Computed values

| Crystal | Symmetry | Method | Field gradient Vzz (Na) [×10²¹ V/m²] | Field gradient's asymmetry (Na) | Quadrupole coupling size (Na) [MHz] | Highest NQR line (Na) [MHz] | Field gradient Vzz (V) [×10²¹ V/m²] | Field gradient's asymmetry (V) |
|---|---|---|---|---|---|---|---|---|
| MoVNaO₆ | Cm | r2SCAN | -0.72 | 0.99 | 1.80 | 1.04 | -3.97 | 0.69 |